Simulation summary

AlInGaAs3 (Cc) by PET-OMat-S (machine-learned potential) → speed of sound (longitudinal, polycrystalline) 4.624 km s⁻¹, transverse sound velocity v_t of the polycrystalline aggregate 2.625 km s⁻¹, Debye temperature derived from elastic moduli 295.3 K